Al4Ni2PtRu (P4mm, #99), neutral V_Pt defect, 32-atom supercell
functional: MS0
density of states within about 0.4 eV of the Fermi energy: 0.375 states/eV per atom

ZrTi5C6 (P-3m1), B substituting for C (site 1 of 3), 1 in 24
functional: r2SCAN
density of states within about 0.4 eV of the Fermi energy: 0.152 states/eV per atom

Nb3TaZr4N8 (Amm2, #38), neutral V_Nb defect (site 1 of 3), 32-atom supercell
functional: PBEsol
density of states within about 0.4 eV of the Fermi energy: 0.372 states/eV per atom

Sc3SiTe2 (C2/m)
functional: PBEsol
density of states within about 0.4 eV of the Fermi energy: 0.397 states/eV per atom

CoMnP6 (C2/m, #12), neutral V_Mn defect, 32-atom supercell
functional: LDA
density of states within about 0.4 eV of the Fermi energy: 0.462 states/eV per atom
near-E_F spin polarization: -42.82 %
total spin moment per cell: 4.837 Bohr magnetons
maximum atom-resolved spin moment: 1.828 Bohr magnetons

Ni2PtIrSi4 (Pm, #6)
functional: LDA
density of states within about 0.4 eV of the Fermi energy: 0.268 states/eV per atom

Ni3CrTe4 (P-43m, #215), neutral V_Cr defect, 32-atom supercell
functional: r2SCAN
density of states within about 0.4 eV of the Fermi energy: 0.579 states/eV per atom
near-E_F spin polarization: 8.23 %
total spin moment per cell: 3.142 Bohr magnetons
maximum atom-resolved spin moment: 2.456 Bohr magnetons

Pd3Te8 (R-3, #148), Sn_Pd defect, on 1 of 9 sublattice sites
functional: PBEsol
density of states within about 0.4 eV of the Fermi energy: 0.533 states/eV per atom

ordered Sn0.125Ge0.875 (Pm, #6)
functional: LDA+SOC
density of states within about 0.4 eV of the Fermi energy: 0.078 states/eV per atom

Nb3Si2 (P4/mbm)
functional: LDA
density of states within about 0.4 eV of the Fermi energy: 0.592 states/eV per atom

AlNb4SiC2 (P-6m2, #187)
functional: r²SCAN+SOC
density of states within about 0.4 eV of the Fermi energy: 0.361 states/eV per atom

Ta3NbMo2 (P4/mmm)
functional: r²SCAN+SOC
density of states within about 0.4 eV of the Fermi energy: 0.960 states/eV per atom

Ni5Pt3Ge5Si3 (Cm, #8), neutral V_Ge defect (site 2 of 4), 32-atom supercell
functional: r2SCAN
remark: doubtful: the average over energy may be far from the value at the Fermi level itself, and can even change the other way
density of states within about 0.4 eV of the Fermi energy: 0.316 states/eV per atom

Nb2HfTi2C5 (R3m, #160), W_Nb defect (site 2 of 2), on 1 of 8 sublattice sites
functional: HSE06
density of states within about 0.4 eV of the Fermi energy: 0.211 states/eV per atom

Pt2SnTiSe8 (P3m1, #156), neutral V_Se defect (site 1 of 8), 36-atom supercell
functional: BEEF-vdW
density of states within about 0.4 eV of the Fermi energy: 0.309 states/eV per atom

Pt4La3Ge4 (Immm, #71), neutral La_i defect, 33-atom supercell
functional: r2SCAN
density of states within about 0.4 eV of the Fermi energy: 0.520 states/eV per atom

Ni2Pt (C2/m, #12)
functional: HSE06
density of states within about 0.4 eV of the Fermi energy: 0.380 states/eV per atom
near-E_F spin polarization: -44.55 %
maximum atom-resolved spin moment: 1.214 Bohr magnetons

Cr3Hf2Si (P6_3/mmc, #194), La_Hf defect, on 1 of 12 sublattice sites
functional: AM05
density of states within about 0.4 eV of the Fermi energy: 0.921 states/eV per atom

Au4AgZn2Al (R-3m)
functional: vdW-DF3-opt2
density of states within about 0.4 eV of the Fermi energy: 0.270 states/eV per atom

Mg5Ta3N8 (R-3m), neutral Ta vacancy, 32-atom cell
functional: r²SCAN+rVV10
density of states within about 0.4 eV of the Fermi energy: 0.284 states/eV per atom

GaPt4Sc5 (P4/mmm, #123), Hg_Ga defect, on 1 of 4 sublattice sites
functional: PBEsol
density of states within about 0.4 eV of the Fermi energy: 0.639 states/eV per atom

ScTe3, sheet
functional: HSE06
density of states within about 0.4 eV of the Fermi energy: 0.201 states/eV per atom

Zn2Al2Au2Sc3 (Cm, #8)
functional: HISS+SOC
density of states within about 0.4 eV of the Fermi energy: 0.329 states/eV per atom

Sr2RuPt3Ge4 (P-4m2), Ni substituting for Pt (4-fold site), 1 in 9
functional: HSE06
density of states within about 0.4 eV of the Fermi energy: 0.332 states/eV per atom

BiPd4Pt (C2/m, #12)
functional: r²SCAN+SOC
density of states within about 0.4 eV of the Fermi energy: 0.720 states/eV per atom

Al6TaTi5 (Cmmm, #65), neutral V_Ti defect (next to 8 Al, 1 Ta and 3 Ti), 36-atom supercell
functional: r2SCAN
density of states within about 0.4 eV of the Fermi energy: 0.744 states/eV per atom

A15 AuV3, Zr_V defect, on 1 of 24 sublattice sites
functional: r²SCAN+D3(BJ)
remark: doubtful
density of states within about 0.4 eV of the Fermi energy: 1.060 states/eV per atom
near-E_F spin polarization: 10.08 %
total spin moment per cell: 6.714 Bohr magnetons
maximum atom-resolved spin moment: 1.329 Bohr magnetons

4Hb-TaS2 (P6_3/mmc, #194), I_S defect (site 1 of 2), on 1 of 24 sublattice sites
functional: HSE06+D3(BJ)
density of states within about 0.4 eV of the Fermi energy: 0.420 states/eV per atom

WTi2Si2 (P4/mbm, #127)
functional: OFR2
density of states within about 0.4 eV of the Fermi energy: 0.454 states/eV per atom

Ca2La4As3N2 (I4/mmm)
functional: HSE12
density of states within about 0.4 eV of the Fermi energy: 0.183 states/eV per atom

Ru4Hf3Ge (Pmmm, #47), As_Ge defect, on 1 of 4 sublattice sites
functional: PBEsol
density of states within about 0.4 eV of the Fermi energy: 0.320 states/eV per atom

rock salt HfN (Fm-3m, #225), Pt_Hf defect, on 1 of 16 sublattice sites
functional: MS-PBEl
density of states within about 0.4 eV of the Fermi energy: 0.285 states/eV per atom